At the HSE06 on r²SCAN+rVV10 geometries level, monolayer H-WTe<sub>2</sub> on a polar CuInP<sub>2</sub>S<sub>6</sub> monolayer (√3×√3 on 1×1 cells, rotated by 30°, the polar layer strained to fit, the polar layer's dipole away from H-WTe2, which lies on its side without the Cu) (remark: not checked against measurements) shows a valence band offset (H-WTe2's edge minus the polar layer's) of 2.064 eV, a valence band edge of H-WTe2 relative to the vacuum below the polar layer of -4.550 eV, a conduction band offset (H-WTe2's edge minus the polar layer's) of 0.733 eV and a conduction band edge of H-WTe2 relative to the vacuum below the polar layer of -3.052 eV.

At the HSE06 on r²SCAN+rVV10 geometries level, the SnSe<sub>2</sub>(1L)/In<sub>2</sub>Te<sub>3</sub>(1L) stack (polar In<sub>2</sub>Te<sub>3</sub>, α-In<sub>2</sub>Se<sub>3</sub> prototype) (2×2 on √3×√3 R30°, polar layer lattice-matched by strain and polarized toward SnSe<sub>2</sub>, contact on its tetrahedral side) (remark: not checked against measurements; rough, as the gap is nearly or fully closed) shows a valence band offset (SnSe2's edge minus the polar layer's) of -1.373 eV, a valence band edge of SnSe2 relative to the vacuum below the polar layer of -7.470 eV and a conduction band edge of SnSe2 relative to the vacuum below the polar layer of -6.045 eV.

At the r²SCAN+rVV10 level, a ZrS<sub>2</sub> monolayer on a polar single-layer CuBiP<sub>2</sub>S<sub>6</sub> substrate (√3×√3 on 1×1, 30° twist, polar layer lattice-matched by strain, its polarization P directed away from ZrS<sub>2</sub>, contact at its Cu-free surface) (remark: not checked against measurements) shows a valence band offset (ZrS2's edge minus the polar layer's) of -0.362 eV, a valence band edge of ZrS2 relative to the vacuum below the polar layer of -6.484 eV, a conduction band offset (ZrS2's edge minus the polar layer's) of -1.124 eV and a conduction band edge of ZrS2 relative to the vacuum below the polar layer of -4.947 eV.

According to r²SCAN+rVV10, a HfSe<sub>2</sub> monolayer on a polar single-layer CuBiP<sub>2</sub>Se<sub>6</sub> substrate (√3×√3 on 1×1, 30° twist, polar layer lattice-matched by strain, its polarization P directed away from HfSe<sub>2</sub>, contact at its Cu-free surface) (remark: not checked against measurements) has a valence band offset (HfSe2's edge minus the polar layer's) of 0.084 eV, a valence band edge of HfSe2 relative to the vacuum below the polar layer of -5.550 eV, a conduction band offset (HfSe2's edge minus the polar layer's) of -0.711 eV and a conduction band edge of HfSe2 relative to the vacuum below the polar layer of -4.601 eV.

At the optB86b-vdW level, the SnSe<sub>2</sub>(1L)/Al<sub>2</sub>Se<sub>3</sub>(1L) stack (polar Al<sub>2</sub>Se<sub>3</sub>, α-In<sub>2</sub>Se<sub>3</sub> prototype) (1x1 on 1x1, misfit strain in the polar layer, its P away from SnSe<sub>2</sub>, 6-coordinate side at the interface) (remark: not checked against measurements) shows a valence band offset (SnSe2's edge minus the polar layer's) of 0.701 eV, a valence band edge of SnSe2 relative to the vacuum below the polar layer of -4.338 eV, a conduction band offset (SnSe2's edge minus the polar layer's) of -0.199 eV and a conduction band edge of SnSe2 relative to the vacuum below the polar layer of -3.598 eV.

At the rev-vdW-DF2 with spin-orbit coupling level, single-layer WS<sub>2</sub> on top of polar single-layer α-In<sub>2</sub>Se<sub>3</sub> (√7×√7 on 2×2 cells, rotated by 19°, the polar layer strained to fit, the polar layer's dipole towards WS2, which lies on its fourfold side) (remark: not checked against measurements) shows a valence band offset (WS2's edge minus the polar layer's) of -0.220 eV, a valence band edge of WS2 relative to the vacuum below the polar layer of -6.821 eV, a conduction band offset (WS2's edge minus the polar layer's) of 0.619 eV and a conduction band edge of WS2 relative to the vacuum below the polar layer of -5.232 eV.